Simulation summary

Within r²SCAN+rVV10, lanthanum oxide (0001) (A-type sesquioxide type) covered by indium(101) (remark: this method failed a lab check: a work of adhesion's change between two substrates) is found to have a work of separation of 0.590 J/m², a work of adhesion (at most twice the metal's surface energy) of 0.591 J/m² and a contact angle of 81.7 degrees. Nb3B4(001) on a potassium hexachloropalladate(IV) (110) substrate was studied in r²SCAN+rVV10 with HSE06 band edges (remark: this method failed a lab check: a barrier's change between two metals on one substrate), where its electron barrier equals 0.197 eV and its hole barrier equals 1.94 eV. an AlInP2(100) [zincblende (110)]/sodium selenide (110) stack was studied in r²SCAN+rVV10 with HSE06 band edges, where its valence offset (film less substrate) equals 1.23 eV and its conduction offset (film less substrate) equals 0.472 eV. Within r²SCAN+rVV10, scandium diboride (11-20) on Y3GaO6(110) (remark: this method failed a lab check: work of separation) is found to have a work of separation of 2.71 J/m².